Calculated properties

LAK ΔSCF on r2SCAN geometries gives an O atom (neighbours Zn at 2.00 Å (which has 4 O), Zn at 2.02 Å (4 O), Zn at 2.08 Å (4 O), In at 2.15 Å (5 O); 2.62 Å from the defect) at interstitial H (charge -1; as H on metal; nearest metals Zn at 1.8 Å, In at 1.9 Å, Zn at 2.7 Å, Ga at 2.7 Å and In at 2.8 Å) in amorphous InGaZnO4 of low density (5.24 g/cm³) (remark: not checked against measurements; a learned potential made the glass; usually not the lowest form at this charge; includes a lasting rearrangement of the glass; without the cell's charged background, about 0.2 eV higher per unit of positive charge) an O 1s XPS binding energy shift vs. the mean over O atoms in the defect-free film of -0.71 eV.

r2SCAN ΔSCF on r2SCAN+rVV10 geometries predicts that a C atom (in C12H33N4Ti; bonded to 2 H, N and C; C-N 1.46 Å, C-C 1.53 Å; one of 3 alike) of reacted Ti(NEtMe)4 (turned into C12H33N4Ti (with H from the slab, on O)) on (101) surface of α-cristobalite SiO2 with a single-silanol density of 4.9 nm⁻² (coverage 0.61 per nm²) (remark: its lab check passed, but had no case like this; other products may be lower) has a C 1s core-electron binding energy (CEBE) from the adsorbate-free substrate's vacuum level on a scale anchored to one measured line of 290.79 eV.